Crystal, Symmetry, Functional, Remark, Formation energy [eV atom⁻¹]
ordered Mg0.5Hg0.5ThN2, "Pmm2, #25", SCAN, doubtful: it includes the strain energy of another functional's geometry, -1.1